Simulation summary

We ran DFT-LDA on Cu4GaY (Cmmm) and found that its average DOS within approximately ±0.2 eV of the Fermi level is 0.475 states/eV per atom. We ran vdW-DF-cx on Ni2Se3 (R-3m) (in the Pd2Se3 lattice) and found that its average DOS within approximately ±0.2 eV of the Fermi level is 0.721 states/eV per atom. We ran rSCAN on Ge2NiPd (P2_1/m) (uniaxial [001] strain of -3.6%) and found that its average DOS within approximately ±0.2 eV of the Fermi level is 0.298 states/eV per atom. We ran PBEsol+SOC on FeCoSi (P3m1) (+2% biaxial strain in the (11-20) plane) and found that its average DOS within approximately ±0.2 eV of the Fermi level is 0.651 states/eV per atom, its maximum spin magnetic moment on a single atom is 2.635 Bohr magnetons and its magnitude of the largest atomic orbital magnetic moment is 0.055 Bohr magnetons. When Hf2PdSi2 (P4/mbm) is calculated with WC, the average DOS within approximately ±0.2 eV of the Fermi level is 0.352 states/eV per atom. When TiNiGe (P-62m) (at 20 GPa) is calculated with DFT-LDA, the average DOS within approximately ±0.2 eV of the Fermi level is 0.630 states/eV per atom. We ran DFT-LDA on S3Se3SnTi2 (P3m1) and found that its average DOS within approximately ±0.2 eV of the Fermi level is 0.191 states/eV per atom. When CaCuOSe (P4/nmm) (in the CaCuOTe lattice) is calculated with GGA-PBEsol (remark: doubtful), the average DOS within approximately ±0.2 eV of the Fermi level is 0.925 states/eV per atom. We ran GGA-PBEsol on Ga2NiRu3 (P-3m1) and found that its average DOS within approximately ±0.2 eV of the Fermi level is 0.900 states/eV per atom. We ran r²SCAN on CuPTe3 (Cmc21) (on the lattice of CuAsTe3) and found that its average DOS within approximately ±0.2 eV of the Fermi level is 0.252 states/eV per atom. When PPdSr (P6_3/mmc) is calculated with WC, the average DOS within approximately ±0.2 eV of the Fermi level is 0.589 states/eV per atom. When InSbSn (I4mm) (in the InSnBi lattice) is calculated with HSE, the average DOS within approximately ±0.2 eV of the Fermi level is 0.464 states/eV per atom. When Ni2PtRu3 (P3m1) is calculated with DFT-LDA, the average DOS within approximately ±0.2 eV of the Fermi level is 1.291 states/eV per atom, the electron spin polarization in an energy window around EF is -34.52 %, the maximum spin magnetic moment on a single atom is 0.534 Bohr magnetons and the orbital contribution to the magnetic moment of the most magnetic element is 0.039 Bohr magnetons. When BiKNb2O6 (I-42m) is calculated with LAK, the average DOS within approximately ±0.2 eV of the Fermi level is 0.367 states/eV per atom. When AgS2Tm (R-3m) is calculated with r²SCAN, the average DOS within approximately ±0.2 eV of the Fermi level is 0.520 states/eV per atom, the mean Fermi velocity ⟨vF⟩ is 1.088 10⁵ m/s, the electron spin polarization in an energy window around EF is -79.34 % and the maximum spin magnetic moment on a single atom is 1.761 Bohr magnetons. We ran GGA-PBEsol on Ti2Ru7 (Fmmm) (on the lattice of Ti2Co7) and found that its average DOS within approximately ±0.2 eV of the Fermi level is 0.958 states/eV per atom. When Mg3NbAu4 (P4/mmm) (+1% biaxial strain in the (001) plane) is calculated with WC (remark: doubtful: the k-mesh, or the interpolation on it, may be too coarse), the average DOS within approximately ±0.2 eV of the Fermi level is 0.418 states/eV per atom. When SnBiTe3 (P21/m) is calculated with rev-vdW-DF2, the average DOS within approximately ±0.2 eV of the Fermi level is 0.433 states/eV per atom. When MgSc4Al5 (P4/mmm) (+3% biaxial strain in the (001) plane) is calculated with HSE, the average DOS within approximately ±0.2 eV of the Fermi level is 0.467 states/eV per atom, the energy relative to the unstrained structure is 5.659 meV/atom and the direction-averaged in-plane stress σip (positive for tension) is 0.044 GPa. We ran r²SCAN-L on Cu2Si2Zn (C2/m) ((001) plane strained biaxially by -2%) and found that its average DOS within approximately ±0.2 eV of the Fermi level is 0.275 states/eV per atom. We ran GGA-PBEsol on Al2C2Ta (Immm) (at a pressure of 4.5 GPa) and found that its average DOS within approximately ±0.2 eV of the Fermi level is 0.380 states/eV per atom. When PtSnZr6 (Pm-3) is calculated with AM05, the average DOS within approximately ±0.2 eV of the Fermi level is 0.930 states/eV per atom. When MoNb9 (P4/mmm) is calculated with GGA-PBEsol, the average DOS within approximately ±0.2 eV of the Fermi level is 1.319 states/eV per atom. We ran r²SCAN+D3(BJ) on europium oxyiodide (P4/nmm) and found that its average DOS within approximately ±0.2 eV of the Fermi level is 0.759 states/eV per atom, its electron spin polarization in an energy window around EF is 90.25 % and its maximum spin magnetic moment on a single atom is 5.981 Bohr magnetons.